amorphous Sb20Sn15Se65 was studied in r2SCAN+rVV10 (remark: a learned potential made the glass), where its density equals 5.150 g/cm³, its Young's modulus equals 20.7 GPa, its mean bond length equals 2.640 Å and its formation energy equals -0.228 eV/atom.
Within a learned potential, amorphous Ge34Se66 is found to have a density of 3.974 g/cm³, a number density of 31.16 atoms/nm³ and a mean coordination of 2.688.
Within r2SCAN+rVV10, amorphous 84.4SiO2-9.2B2O3-6.4Li2O (mol%) (remark: a learned potential made the glass) is found to have a density of 2.226 g/cm³, a Young's modulus of 61.5 GPa, a mean coordination of the cations of 3.82, a mean bond length of 1.629 Å and a formation energy of -2.88 eV/atom.
amorphous Sb25Si13Ge11Te51 was studied in r2SCAN+rVV10 (remark: a learned potential made the glass), where its density equals 5.288 g/cm³, its Young's modulus equals 22.7 GPa, its mean coordination equals 2.77, its mean bond length equals 2.716 Å and its formation energy equals 0.0426 eV/atom.
Within r2SCAN+rVV10, amorphous Si0.4Al0.31Hf0.29O0.738N0.738 (remark: a learned potential made the glass) is found to have a density of 5.218 g/cm³, a Young's modulus of 163 GPa, a mean coordination of the cations of 4.58, a mean bond length of 1.901 Å and a formation energy of -2.24 eV/atom.
Within r2SCAN+rVV10, amorphous P13As7Se80 (remark: a learned potential made the glass) is found to have a density of 4.029 g/cm³, a Young's modulus of 13.2 GPa, a mean coordination of 2.20, a mean bond length of 2.346 Å and a formation energy of 0.0446 eV/atom.
Within r2SCAN+rVV10, amorphous Sb31As9Se60 (remark: a learned potential made the glass) is found to have a density of 5.048 g/cm³, a Young's modulus of 18.7 GPa, a mean coordination of 2.53, a mean bond length of 2.597 Å and a formation energy of -0.154 eV/atom.
amorphous Zr54Mg26Ti20 was studied in DFT (r2SCAN) (remark: a learned potential made the glass), where its density equals 4.979 g/cm³, its mean coordination equals 12.2, its mean bond length equals 3.121 Å and its formation energy equals 0.158 eV/atom.